First-principles data

- HfTiSi4(010) surface in Amm2, 7.2 Å slab: PBE average nearest-neighbour interatomic distance 2.500 Å, separation of the film's two opposite outermost atomic planes 6.043 Å, shortest nearest-neighbor distance 2.372 Å
- Pb2SSe(11-20) surface in R-3m, 4.3 Å slab: rev-vdW-DF2 ionisation energy 4.9 eV
- PbSnS2(11-20) surface in R-3m, 8.4 Å slab: SCAN ionisation energy 4.7 eV
- hafnium chloronitride in Pmmn, neutral N-site vacancy (V_N), 24-atom supercell: PBE+D3(BJ) (remark: doubtful) net μ_spin per cell 0.427 Bohr magnetons, largest on-site spin moment 0.062 Bohr magnetons
- ZrSSe in P-3m1, sheet, 2 layers: rev-vdW-DF2 energy of cleavage 0.3 J m-2
- TaNbN2 in P-6, C at the N position (C_N), substituted fraction x = 1/18: PBEsol substitution energy 1.7 eV
- gallium(III) arsenide in Cmc21, Te at the As position (Te_As), +1% biaxial strain in the (10-10) plane, 1/16 doping: PBEsol lattice constant a 4.028 Å, unit-cell edge length b 6.944 Å, lattice constant c 6.640 Å, ⟨dNN⟩ (dopant site, 4-fold coordination) 2.692 Å, relative change in mean atomic volume 1.098 %
- PdNiSi2 in Pmn21, neutral antisite Si on the Ni sublattice (Si_Ni), relative to the pure elements, supercell of 32 atoms: PBE E_f 2.5 eV
- strontium tungsten oxide in C2/c, neutral W-site vacancy (V_W), relative to the pure elements, supercell of 24 atoms: PBEsol (remark: doubtful: it relaxed to a cell whose proportions differ from the given one's by over 8%) E_f 17.2 eV
- scandium orthotantalate(100) surface in Cmmm, 13.3 Å slab: PET-OMAD-S (machine-learned potential) specific surface energy 1.8 J m-2
- HfTi3Si8 in C222, neutral Ti vacancy (site 2 of 2), 36-atom cell, from the pure elements: r²SCAN+SOC (remark: doubtful: it includes the strain energy of another functional's geometry) E_f 4.1 eV
- beta-nickel diarsenide(010) surface, 5.8 Å slab: PBEsol average nearest-neighbour interatomic distance 2.310 Å, separation of the film's two opposite outermost atomic planes 4.268 Å, shortest nearest-neighbor distance 2.304 Å
- stishovite (silicon dioxide) in P42/mnm, (001)-oriented surface, 6.7 Å slab: SevenNet-0 (machine-learned potential) specific surface energy 2.7 J m-2; vs measured: SiO2 (amorphous): mean surface energy 0.26 J/m² (296 K, total surface energy (enthalpy), heat of solution)
- 2H-tungsten telluride in P63/mmc, sheet, number of layers: 3: LDA ionisation energy 4.7 eV
- orthorhombic Bi2Se3 in Pnma, (001) surface, 5.7 Å film: PBE average nearest-neighbour interatomic distance 2.694 Å, separation of the film's two opposite outermost atomic planes 4.118 Å, shortest nearest-neighbor distance 2.669 Å
- molybdenum(IV) telluride in P21/m: LDA (VWN) near-Fermi-level density of states (DOS, window half-width ≈ 0.4 eV) 0.376 states/eV per atom